Calculated properties

Q: What does PBEsol give for tetragonal PbPr2Sc2O7 (I4/mmm, no. 139) (2 GPa)?
A: The magnetic moment per atom is 0.33 μ_B/atom.

Task: estimate the r2SCAN result for monoclinic Mn2FeNi6 (C2/m, no. 12).
Answer: magnetic moment per atom 1.62 μ_B/atom